Computed values

formula & space group & method & remark & energy of mixing from NbSiSe and NbGeSe in the P4/nmm structure [meV/atom] \\
\hline
Nb$_{4}$SiGe$_{3}$Se$_{4}$ & I-42m & r²SCAN & doubtful: it includes the strain energy of another functional's geometry & -16.30 \\
Nb4Si3GeSe4 & I-42m & r²SCAN & doubtful: it includes the strain energy of another functional's geometry & -4.500 \\